DFT results

Compound  Symmetry  Case  Theory  Calculated band gap in the cell [eV]
InSiTe3  R-3  light: sun, lifetime: 1, gap: HSE06, bands: semilocal  HSE06, with r²SCAN's spin-orbit correction  1.15